| compound | system | functional | remark | result |
|---|---|---|---|---|
| zirconium–lead neutral-atom pair in isolation | for the lowest-energy unrestricted determinant found | scalar-relativistic ωB97M-V | unlike r2SCAN's | 2M_S at R = 0.4 Å 2; 2M_S at R = 1.8 Å 0.00; 2M_S at R = 2 Å 0.00; 2M_S at R = 2.4 Å 0.00 |
| molybdenum–palladium neutral-atom pair in isolation | for the lowest-energy unrestricted determinant found | scalar-relativistic ωB97M-V | unlike r2SCAN's | 2M_S at R = 0.5 Å 4; 2M_S at R = 1.6 Å 2 |
| an isolated pair of neutral F and Ga atoms | lowest electronic state found, spin-unrestricted | scalar-relativistic CCSD(T) | unlike r2SCAN's | 2M_S at R = 0.8 Å 0.00 |
| isolated neutral Mo–Mo atom pair | for the lowest-energy unrestricted determinant found | scalar-relativistic ωB97M-V | unlike r2SCAN's | 2M_S at R = 0.3 Å 0.00; 2M_S at R = 0.4 Å 2; 2M_S at R = 0.5 Å 0.00; 2M_S at R = 0.6 Å 0.00; 2M_S at R = 0.7 Å 0.00 |